DFT results

| Crystal | Space group | Case | Theory | Remark | Result |
|---|---|---|---|---|---|
| 4H-silicon carbide | P6_3mc, #186 | vanadium dopant on a Si site, polytype 4H, cubic (k) Si lattice site, charge state q = +1 | HSE06 (partly with r2SCAN force constants) + T-matrix | not checked against measurements; the defect's scattering is probably a little low; a charged defect's resonance can depend on the cell's size; from a small supercell, whose images affect the defect strongly | first (lowest) phonon-scattering resonance frequency, from phase shifts, whether sharp or broad 7.0 THz |
| clean (100) surface of TiN | - | N atom (in C2H6N; bonded to 2 C, and to Ti of the surface) of the adsorbed product of the step Sn(NMe2)4 → Sn(NMe2)3* + NMe2*, coverage = 0.86/nm2 | RPBE ΔSCF on r2SCAN+rVV10 geometries | not checked against measurements; the product may have lower forms; the hole is probably overscreened in this small cell | work-function-corrected N 1s binding energy shift (adsorbate-free surface Φ added) from N bonded to 2 C and Sn in tetrakis(dimethylamido)tin(IV) vapour -2.79 eV |
| CH2C(CH2)NC(CH2)N* dissociation to CH2C(CH2)N* and CH2CN* on the mixed Ni/Si termination of NiSi(010) (b < a < c setting) | - | - | optB88-vdW//rev-vdW-DF2 | not checked against measurements; the surface itself rearranges | ΔrE for separately adsorbed species -0.29 eV |
| a C dangling bond (backed by three Si) near the interface of SiO2 on the polar faces of 4H-SiC | - | 0.8 Å into the 4H-SiC from interface 2, the C face, (000-1), of 4H-SiC against SiO2, total charge 0, reaction: C• + NH3 → C-NH2 + H | r2SCAN + harmonic transition-state theory | one path at one site in one model; only H's modes are counted; no tunnelling; not checked against measurements | KIE (kH/kD) of the forward reaction at 125 °C 7.1; KIE (kH/kD) of the forward reaction at 400 °C 3.1; KIE (kH/kD) of the reverse reaction at 125 °C 1.0; KIE (kH/kD) of the reverse reaction at 400 °C 1.2 |
| amorphous indium-gallium oxide (1:1 In:Ga) | - | O atom (neighbours Ga at 2.00 Å (which has 6 O), Ga at 2.01 Å (5 O), In at 2.09 Å (4 O), In at 2.36 Å (6 O)), quenched sample no. 6, free of defects | HSE06 ΔSCF on r2SCAN geometries | not checked against measurements; a learned potential made the glass | O 1s core-level binding energy shift relative to the O average in the defect-free film -0.01 eV |
| gas-phase silylation Rh(hfac)(CO)2 + SiHCl3 → Rh(SiCl3)(CO)2 + Hhfac | - | Hhfac: hexafluoroacetylacetone (enol), hfac: hexafluoroacetylacetonate | r2SCAN-D4//ωB97X-D3(BJ) | not checked against measurements | singlet TS enthalpy at 298 K with respect to the isolated reactants (step 1 of 2) 49.6 kJ/mol |
| lone Pd adatom on stepped Pt(111) at the B step (triangular microfacet) | - | - | GGA-PBEsol | the same calculation in r2SCAN+rVV10 missed its lab check on barriers | migration barrier on the upper terrace, by hopping 0.205 eV; energy barrier for hops parallel to the step, at its lower edge 0.515 eV; activation energy for hopping down over the step edge, starting at the upper edge 0.637 eV; step-edge (Ehrlich–Schwoebel) barrier for interlayer hopping, descent saddle minus terrace saddle 0.309 eV; exchange barrier for interlayer transport down the step, measured from the upper-edge site 0.882 eV; additional step-edge barrier for exchange descent, taken as descent saddle energy minus terrace saddle energy 0.554 eV |
| cubic scandia | Ia-3, #206 | Sc vacancy, 6-fold O-coordinated Sc site, mean distance 2.12 Å, total magnetic moment 1 μB for q = -2 and 0 μB for q = -3 | DD-r2SCAN | one charge is never the lowest (negative U); such values missed their lab check | Eem for electron capture at q = -2 (vertical, if radiative) 3.19 eV; vertical absorption energy for exciting an electron from the defect at charge -3 to the conduction band 5.90 eV; photon energy of vertical emission on hole capture at charge -3, if radiative 0.82 eV; vertical valence-band-to-defect transition energy, initial charge -2 3.52 eV |
| single H trapped at an O vacancy in amorphous In–Si–O with an In:Si cation ratio of 14:1 | - | mean across sites | HSE06 (relaxed in HSE06) | a learned potential made the glass; not checked against measurements; leaves out levels buried in the valence band, so may be too shallow; some of its traps are shallow in r2SCAN, and may ionise in a larger cell | filled KS defect level referenced to the conduction-band minimum, charge -1 -0.62 eV |
| Pmc21 MgZnO2 doped with 2.6×10^21 cm^-3 Ga on Zn sites (12.5% substitution) | - | ordered alloy supercell, periodic charge-neutral doping, pristine r2SCAN lattice constants, SOC not included | TASK on r2SCAN geometries | the same calculation in HSE06 missed its lab check | EF − E_VBM 5.036 eV; blue shift of the absorption edge 1.284 eV; m*e,opt 0.600 m_0; bare plasma frequency ωp 2.47 eV |
| (Lu, H) co-doped anatase TiO2 (1 Lu_Ti + 1 H_i in 16 f.u.) | - | lowest-energy configuration found, zero stress | DFT-LDA | the same calculation in r2SCAN+rVV10 missed its lab check; the rutile cell can't hold a distortion that may lower it; these methods wrongly put other TiO2 phases below rutile | relative energy (rutile = 0) -22.3 meV per formula unit |
| surface step WCl6* + H* → WCl5* + HCl* on the (110) face of tungsten | - | - | rev-vdW-DF2 | this method puts whole depositions too far uphill | ΔrE for separately adsorbed species -1.59 eV |
| the gas-phase silylation NbBr5 + SiHCl3 → Nb(SiCl3)Br4 + HBr | - | - | ωB97X-D3(BJ) | an atom bridges the metal and another atom in the product | r(Nb–Si) for the bond formed in the first product 2.57 Å; MBO of the newly formed Nb–Si bond in product 1 0.92; first product's Hirshfeld charge on niobium 0.51 e |
| an extra S atom in amorphous Ta4N5 | - | in one cell, at the most stable site, with nearby atoms Ta 2.45, Ta 2.47, Ta 2.53, Ta 2.54, Ta 2.62, N 2.77 Å away | r²SCAN | a most stable site has a host atom moved to another place, and a lower one may have been missed; a learned potential made the glass | Bader effective charge of S -1.15 e; est. partial vol. of S 10.0 Å^3; maximum host-atom displacement d_max (found for nitrogen) 3.51 Å |
| amorphous mixed oxide of indium, gallium and zinc in the atomic proportions 2:3:1 | - | O atom (bonded to 3 Ga at 1.92 to 1.95 Å), quenched sample no. 6, free of defects | HSE06 on r2SCAN geometries | such values missed their lab check; a learned potential made the glass | NQCC C_Q for ¹⁷O 5.39 MHz |
| gas-phase dissociative electron attachment e⁻ + CoCp(thf) → Co(thf)⁻ (as loosely held pieces) + Cp | - | thf: tetrahydrofuran | ωB97M-V//ωB97X-D3(BJ) | not checked against measurements | thermodynamic energy threshold E_thr at 0 K 2.86 eV |